Simulation summary

hafnium zirconate (Pc, no. 7), silicon-strontium pair (SiHf–SrHf), polar orthorhombic phase, Hf and Zr in alternate (001) planes, charge -1, spin 1/2, about C1 symmetry, nucleus: Sr with 8 O at 2.35 to 2.93 Å, part of the defect, 4.54 Å from the atom with the most spin by r²SCAN on HSE06 geometries (remark: this charge is never the stable one; the sign means little, as η is near 1) → nuclear quadrupole coupling constant of ⁸⁷Sr -68.6 MHz
monoclinic hafnium(IV) oxide (P2_1/c, no. 14), tin-strontium pair (SnHf–SrHf), charge -1, spin 1/2, about C1 symmetry, nucleus: Sr with 7 O at 2.27 to 2.52 Å, part of the defect, 4.45 Å from the atom with the most spin by r²SCAN on HSE06 geometries (remark: this charge is never the stable one; the sign means little, as η is near 1) → nuclear quadrupole coupling constant of ⁸⁷Sr 81.2 MHz